Simulation summary

* 4H-carborundum (P63mc), O_i defect, 4H polytype, charge 0, Cs symmetry, local vibrational mode: the only one, an asymmetric C-O-Si stretch: r²SCAN harmonic ¹⁶O → ¹⁸O isotope shift for the defect O atom -43.3 cm-1, Δν_harm (¹²C→¹³C, one C at 1.41 Å from defect O) -14.7 cm-1